{"compound": "La4Co3MnO12", "space_group": "P-1", "system": "(100) surface, ending in half a plane of O over 2 O", "method": "r²SCAN", "work function Φ [eV]": 5.49}
{"compound": "HoZn2(101) surface", "space_group": "Imma, #74", "system": "outermost layer Ho, subsurface Ho", "method": "r²SCAN", "work function Φ [eV]": 2.93}
{"compound": "hexagonal barium titanium oxide", "space_group": "P63/mmc, #194", "system": "point defect Ti_i", "method": "r2SCAN with HSE06 band edges", "remark": "further charges may be stable; The perfect crystal gains by a distortion that a defect or a carrier set off in another calculation, so it is probably unstable at 0 K, and these numbers are for the undistorted form", "300 K emission peak width (FWHM) for capture of a VBM hole by the +3 charge state [eV]": 0.51}
{"compound": "InAlP2", "space_group": "I-42d, #122", "system": "point defect O_P, growth conditions most conducive to defect formation", "method": "r2SCAN with HSE06 band edges", "formation energy with the Fermi level at midgap [eV]": 2.56}